Simulation summary

revPBE predicts that trigonal PtVS2Se2 (P-3m1) has a calculated bandgap of 0.00 eV.
PBE gives rhombohedral ordered In0.4Al0.6As (R3m) a volume per atom of 26.1 Å³/atom.